Computed values

Pt$_7$Au (Fm$\bar{3}$m) by PBEsol => lowest optical phonon at the zone centre (negative if imaginary) 83.14 cm⁻¹, electron-phonon coupling constant λ 0.429, electrons' mean free path at 300 K 6.122 nm
ZnInAl (P4/nmm) by PET-OMAD-S (machine-learned potential) => elastic constant C44 22.23 GPa, Poisson's ratio (Hill average) 0.328, longitudinal speed of sound in a polycrystal 3.873 km/s, transverse speed of sound in a polycrystal 1.958 km/s, elastic Debye temperature 245.1 K
ScAgIn (Pm) by r2SCAN => density of states within about 0.4 eV of the Fermi level 0.659 states/eV per atom
MgPb$_3$O$_4$ (P$\bar{4}$3m) by r2SCAN => volume 18.9 Å³ per atom
NaSrAs (F$\bar{4}$3m) by HSE06 => theoretical smallest direct gap 2.138 eV
SrCo$_2$In$_2$ (I4/mmm) by BEEF-vdW => density of states within about 0.2 eV of the Fermi level 0.890 states/eV per atom, shear modulus (Hill average) 30.25 GPa, Young's modulus (Hill average) 78.90 GPa, elastic constant C11 106.0 GPa, elastic constant C12 37.05 GPa, elastic constant C13 53.44 GPa
VSn$_2$Se$_4$Te$_2$ (C2/m) by LDA (remark: not the ground state) => theoretical band gap 0.00 eV
Ag$_3$Cu (I4/mmm), on the lattice of Pd3Cu by r2SCAN => mean distance to the nearest neighbour 2.698 Å, mean distance from the Ag site to its 12 nearest neighbours 2.715 Å
La3YS8 (P1) by vdW-DF-C09 (remark: doubtful: it includes the strain energy of another functional's geometry) => energy of formation -2.13 eV per atom
TiV3C2N2 (I4/mmm) by PET-MAD-S 1.6 (machine-learned potential) => volume 9.0 Å³ per atom
LiAlSi$_2$O$_6$ (C222) by HSE06 => theoretical band gap 6.85 eV
Cd4S2SeTe (P3m1) by Stillinger-Weber (force field) => bulk modulus 53 GPa